rev-vdW-DF2 predicts that the reaction Rh(CH2CHCHCH2)Cp(g) + 1/2 CH3OH(g) → Rh(s) + CpH(g) + CH2CHCHCH2(g) + 1/2 HCHO(g) (remark: this method missed its lab check, putting depositions too far uphill) has an electronic reaction energy of 0.45 eV, a reaction free energy with each gas at 1 bar (200 °C) of -0.50 eV, a reaction free energy with each gas at 1 bar (300 °C) of -0.68 eV and a reaction free energy with each gas at 1 bar (400 °C) of -0.86 eV. rev-vdW-DF2 gives an ordered monolayer of the thiol C11H24OS (R-SH → RS* + ½ H2, R = 11-hydroxyundecyl) on pristine (111) facet of Ag (3.97 molecules per nm², 2 per cell) (remark: this kind of calculation missed its lab check; without the metal adatoms that real thiolates bind) a monolayer thickness (from the uncoated surface's top atom to the molecules', not counting H) of 12.0 Å. HSE06 (relaxed in HSE06) + transition-state theory with r2SCAN prefactors gives an O vacancy decorated with two H atoms in amorphous InGaZnO4 quenched at 270 K/ps (mean over sites) (remark: a learned potential made the glass; not checked against measurements; in r2SCAN it would probably ionise first at some sites) a log10 of the lowest-barrier hop's rate per second (charge 0, from two H on metals to one H on metal and a hydroxyl, at 100 °C) of -2.4, a log10 of the lowest-barrier hop's rate per second (charge 0, from two H on metals to one H on metal and a hydroxyl, at 250 °C) of 2.1 and a log10 of the lowest-barrier hop's rate per second (charge 0, from two H on metals to one H on metal and a hydroxyl, at 400 °C) of 4.7. r2SCAN+rVV10 predicts that the reaction Ga-O + HCl → Ga-Cl + H-O of one molecule with one Ga-O bond in a-Ga2O3 (at one 2.01 Å bond picked as typical, with the attacked Ga bonded to 6 O, and the leaving O to 3 Ga at angles of 107° and 131° to the bond, in the product) (remark: a learned potential made the glass; other bonds change too; the molecule falls apart with no barrier) has a distance from the attacked Ga to the leaving O of 3.51 Å, a distance from the attacked Ga to the molecule's Cl of 2.29 Å, a distance from the molecule's Cl to the transferred H of 2.45 Å and a distance from the leaving O to the transferred H of 0.97 Å. r2SCAN+rVV10 predicts that the band of the antisymmetric Pt-O stretch of O bonded to three Pt (2 modes per cell) at the reacting site after the step RuO4 → RuO3* + O* on pristine Pt(111) slab (1.1 nm² cell) (remark: such values missed their lab check in r2SCAN+rVV10; the product may have lower forms) has a harmonic wavenumber of the band's lowest mode of 402 cm-1 and a harmonic wavenumber of the band's highest mode of 413 cm-1. G0W0@ωB97X-D3(BJ)//ωB97X-D3(BJ) gives gaseous GeFCl (name: chlorofluorogermylene) a binding energy of occupied level 1 (counted from the highest, with levels of like energy grouped) of 11.1 eV, a binding energy of occupied level 2 (counted from the highest, with levels of like energy grouped) of 12.1 eV, a binding energy of occupied level 3 (counted from the highest, with levels of like energy grouped) of 12.2 eV, a binding energy of occupied level 4 (counted from the highest, with levels of like energy grouped) of 14.6 eV, a binding energy of occupied level 5 (counted from the highest, with levels of like energy grouped) of 15.0 eV and a binding energy of occupied level 6 (counted from the highest, with levels of like energy grouped) of 15.2 eV. r2SCAN+rVV10//rev-vdW-DF2 predicts that the reaction Ir(C2H4)2(Cp)* → Ir(C2H4)(Cp)* + C2H4* on Ir(211) precovered with 7.7 NH per nm² (1.82 nm² cell) (remark: the same calculation in rev-vdW-DF2 missed its lab check on clean surfaces' barriers; the barrier may be too high, as the path starts above the reactants' lowest state; the clean surface was searched harder than the layer; DFT didn't follow the whole path; the clean surface's value is doubtful) has an energy of the transition state less that on the clean surface, both relative to the gas of 4.33 eV. DD-PBE0 on r2SCAN geometries gives interstitial Rh in Si-rich a-SiN:H (13 at.% H) (charge +1, mean over cells) (remark: not checked against measurements; the glass is a bond-switching model; an electronic state is unsure; a lower path may be missing; the glass settles at the lowest site, which raises the barrier) a barrier to migrate 10 Å from its lowest site of 3.13 eV. r2SCAN on HSE06 geometries gives aluminum replacing zirconium next to aluminum replacing zirconium in monoclinic zirconia (charge -1, spin 1/2, about C1 symmetry, nucleus: Zr with 7 O at 2.03 to 2.33 Å, 2.22 Å from the atom with the most spin) (remark: this charge is never the stable one) a quadrupole coupling eQVzz/h of ⁹¹Zr of 34.7 MHz and a net spin on the atom (in its Voronoi cell) of -0.007 electrons. binary-encounter-Bethe (BEB) theory on G0W0 levels//ωB97X-D3(BJ) gives gaseous ZnPh (name: phenylzinc) (remark: not checked against measurements) an electron energy at the peak of the ionization cross section of 72 eV. ωB97M-V//ωB97X-D3(BJ) gives gaseous SbMe2(OSiMe3) (name: dimethyl(trimethylsiloxo)antimony) (remark: the ion is at best metastable) a Sb 5p share of the extra electron's orbital in the relaxed anion of 75 %, a O 2p share of the extra electron's orbital in the relaxed anion of 13 %, a share of the extra electron's orbital in the relaxed anion that lies outside the free atoms' occupied shells of 5 % and a root-mean-square radius of the extra electron's orbital in the relaxed anion of 2.2 Å. PBEsol (partly with r2SCAN force constants) + T-matrix predicts that the sodium interstitial in β-silicon nitride (P63/m) (charge +1) (remark: not checked against measurements; the defect's scattering is probably a little low; a charged defect's resonance can depend on the cell's size; this method makes the pure crystal's conductivity far too high; rough, as an atom is too loosely held to be harmonic) has a lowest resonant phonon-scattering frequency (sharp or broad, from the scattering phase shifts) of 0.76 THz. ωB97M-V//ωB97X-D3(BJ) predicts that the ligand redistribution W(CH3)6(g) + GeH4(g) → WH(CH3)5(g) + GeH3CH3(g) (remark: not checked against measurements) has a reaction enthalpy at 298 K of -29.5 kJ/mol, a Gibbs energy of reaction at 100 °C and 1 bar of -41.3 kJ/mol, a Gibbs energy of reaction at 200 °C and 1 bar of -44.4 kJ/mol, a Gibbs energy of reaction at 300 °C and 1 bar of -47.4 kJ/mol and a Gibbs energy of reaction at 400 °C and 1 bar of -50.3 kJ/mol. HSE06 on r2SCAN geometries gives an In atom (bonded to 5 O; 2.84 Å from the defect) at interstitial H (charge +1; as a hydroxyl; nearest metals In at 2.4 Å, In at 2.7 Å, In at 2.7 Å, In at 2.8 Å and In at 2.8 Å) in amorphous In2O3 (remark: such values missed their lab check, which had only other elements; a learned potential made the glass) a quadrupole coupling C_Q of ¹¹⁵In of 195 MHz. HSE06 on r2SCAN geometries gives MgZnO2 (Pmc21) with Zr on 6.25% of the Mg sites (1.3×10²¹ cm⁻³) (ordered alloy, periodic array of neutral dopants, at the undoped r2SCAN lattice, no spin-orbit coupling) (remark: this method missed its lab check) a calculated change in the band gap on doping (between the host-like band edges) of -0.279 eV. r2SCAN+rVV10 predicts that the band of the antisymmetric Si-O stretch of O bonded to two Al and Si (mixed with the rock of CH3 bonded to Si; one mode per cell) at the reacting site after the step O-H* + O-SiMe2(NMe2)* → (O)2SiMe2* + HNMe2 (earlier: SiMe2(NMe2)2 binds at O-H and loses NMe2 as HNMe2) on hydroxylated α-Al2O3(0001), with 15.3 bridging OH per nm² (1.4 nm² cell) (remark: the product may have lower forms) has a mean length of the stretching bonds of 1.663 Å, a Cartesian force constant between the bond's two atoms (along the bond) of 20.5 eV/Å² and a share of the named motion in the band of 53 %. LDA predicts that Mn-substituted ZnO in the zinc blende structure, with a Mn cation site fraction of 33.3% (stress-free, one quasi-random Zn32Mn16O48 cell) (remark: not checked against measurements; an electronic state is unsure) has a lattice constant a of 4.539 Å. r2SCAN+rVV10 predicts that one HF molecule in amorphous GeO2 (at one cell's bottleneck, in a ring of 9 Ge and 9 O atoms, centred 2.08 Å from the nearest atom of the undisturbed glass, closest contact H to O 2.19 Å, at the transition state) (remark: a learned potential made the glass) has a harmonic wavenumber of the guest with the glass held still (highest mode) of 3880 cm-1, a harmonic wavenumber of the guest with the glass held still (2nd highest mode) of 500 cm-1, a harmonic wavenumber of the guest with the glass held still (3rd highest mode) of 220 cm-1, a harmonic wavenumber of the guest with the glass held still (4th highest mode) of 120 cm-1 and a harmonic wavenumber of the guest with the glass held still (5th highest mode) of 110 cm-1. HISS gives N replacing one Si atom near the interface of the Si4O5N2/Si(001) stack after H addition (2.1 Å into the Si from interface 1) (remark: one site in one model; one charge is only metastable; the defect moves or rebonds away from this site; its rebonding leaves an atom further out short of a bond; its depth differs with its charge; the same calculation in HSE06 missed its lab check) a transition level above valence band of Si (-1/-2) of 1.79 eV. r2SCAN+rVV10 predicts that a surface Ta atom (bonded to H and 10 Ta, and to C of the adsorbate; 0.1 Å above the adsorbate-free surface's top heavy atom) beside intact adsorbed SiMe3(NHSiMe3) on pristine tantalum (110) substrate (coverage 0.81 per nm²) has a bond length Ta-H of 2.27 Å, a shortest bond length Ta-Ta of 2.81 Å, a longest bond length Ta-Ta of 3.31 Å and a bond length Ta-C (to the adsorbate) of 2.78 Å. r²SCAN gives Ba on Hf's site next to W on Hf's site in monoclinic HfO2 (P21/c) (charge 0) a Bader charge of Hf (one atom 4.4 Å from the defect's centre) of 2.65 e. r2SCAN-D4//ωB97X-D3(BJ) predicts that the gas-phase ligand exchange Ru(C2H5)Cp(CO)2 + GeH4 → RuHCp(CO)2 + GeH3CH2CH3 (remark: not checked against measurements) has a reaction enthalpy at 298 K of -47.1 kJ/mol. r²SCAN gives a Zn atom (bonded to 4 O; 3.72 Å from the defect) at an O vacancy holding two H (charge 0; as two H on metals; the missing O was bonded to 4 Zn; nearest metals Zn at 1.6 Å, Zn at 2.1 Å, Zn at 2.1 Å, Zn at 2.7 Å and Zn at 3.5 Å) in amorphous Ga-Zn-O with Ga:Zn = 1:5 (remark: such values missed their lab check; a learned potential made the glass; includes a lasting rearrangement of the glass) a quadrupole coupling C_Q of ⁶⁷Zn of 29.5 MHz and a field-gradient asymmetry η of 0.50. HISS gives oxygen vacancy with 2 incorporated hydrogen atoms near the interface of amorphous ZrO2 on amorphous SiO2 (1.2 Å into the amorphous ZrO2 from interface 1) (remark: one site in one model; the defect moves or rebonds away from this site; a lower structure may be missing; not checked against measurements) a binding energy (positive if bound) relative to 2 free H atoms (charge +2 before and after) of 4.00 eV.